Calculated properties

With r2SCAN ΔSCF, we obtain for Zr on Hf's site next to interstitial F in monoclinic HfO2 [P21/c] (charge -1, atom: Zr with 7 O at 2.07 to 2.36 Å and 1 F at 2.43 Å, part of the defect) (remark: such values missed their lab check, which had only other elements) a ΔE_B(Zr 3d) relative to Zr_Hf (q = 0) of 0.08 eV, an initial-state contribution to the Zr 3d core-level shift relative to substitutional Zr on the Hf site in charge state 0 of 0.13 eV and a final-state component of the Zr 3d CLS (vs. Zr_Hf with q = 0) of -0.05 eV.

With HSE06 ΔSCF, we obtain for a Zr atom (bonded to 7 O at 1.99 to 2.70 Å; 6.2 Å from the defect's centre; 1.3 Å into the orthorhombic Hf0.5Zr0.5O2 from the interface) at interstitial H (charge +1; 2.1 Å into the amorphous SiO2 from the interface) in a stack of orthorhombic Hf0.5Zr0.5O2(100) on amorphous SiO2 (remark: atoms' shifts narrowly missed their lab check; one small model of the interface; the alloy is an ordered stand-in) a defect-induced shift in the Zr 3d binding energy of the same atom of 0.27 eV.